Calculated properties

When LuSc$_2$N$_3$ (space group Immm) ([001] axis strained uniaxially by +0.8%) is calculated with DFT (r2SCAN), the lowest optical-branch frequency at the BZ center (negative for an imaginary mode) is 173.8 1/cm.
When SrMg$_2$Sb$_2$ (space group P$\bar{3}$m1) is calculated with DFT (PBE), the calculated band-gap energy is 0.98 eV.
We ran MACE-MPA-0 (machine-learned potential) on PtTe2 (space group P-3m1) (remark: doubtful: it includes the strain energy of another functional's geometry) and found that its formation enthalpy is -0.41 eV per atom. Experiment gives it a formation enthalpy of -14 kcal/mol (298 K).
We ran DFT (PBE) on SnGe$_3$Si$_2$N$_8$ (space group Pm) and found that its electron band mass is 0.30 m_0.